formula	space group	case	functional	remark	result
a-In–Ga–Zn–O with cation ratio In:Ga:Zn = 3:2:1	-	In atom (neighbours O at 2.05, 2.13, 2.17, 2.26 and 2.29 Å; nearest metal Zn at 3.09 Å; 4.66 Å from the defect) at an O vacancy (charge +1; the missing O was bonded to 3 In and 1 Ga; nearest metals In at 1.9 Å, In at 2.3 Å, In at 2.5 Å, Ga at 2.8 Å and In at 3.8 Å)	LAK on r2SCAN geometries	not checked against measurements; a learned potential made the glass; it may ionize in a larger cell; the isotropic part lacks core polarization; this form is never the stable one in HSE06	¹¹⁵In isotropic hyperfine coupling constant 235 MHz; principal value of A(¹¹⁵In) with the smallest magnitude 231 MHz; principal ¹¹⁵In hyperfine coupling constant of intermediate magnitude 232 MHz; principal ¹¹⁵In hyperfine coupling constant of greatest magnitude 242 MHz
cubic lithium palladium antimonide (Li2PdSb)	F-43m, cubic	r2SCAN-optimized geometry	r2SCAN + Boltzmann transport with a constant mean free path	not checked against measurements	orbital magnetoresistance with the field perpendicular to the current (three-axis average, field × mean free path = 100 T nm) 0.53 %; orbital magnetoresistance with the field perpendicular to the current (three-axis average, field × mean free path = 1000 T nm) 18 %; longitudinal Lorentz-force magnetoresistance Δρ/ρ_0 (three-axis mean, B × mean free path = 100 T nm) 0.47 %; longitudinal Lorentz-force magnetoresistance Δρ/ρ_0 (three-axis mean, B × mean free path = 1000 T nm) 16 %
single Au atom adsorbed on the S side of free-standing 2H Janus MoSSe monolayer	-	-	r2SCAN+rVV10	-	stable charge state at midgap Fermi level 0.00 e
a bilayer of α-In2Se3-type In2S3 (fourfold side down) midway between AbBcA BaAcB and AbBcA CbBaC stacking	-	sites lettered from the bottom, anions in capitals	optB86b-vdW	not checked against measurements; rough, as the gap is nearly or fully closed; a layer's own planes slip at some shifts, so it may keep its form only by symmetry; sensitive to the choice of valence shells	energy relative to AbBcA BaAcB stacking 21.34 meV per unit cell; vdW gap d_vdW (atomic plane to atomic plane) 3.058 Å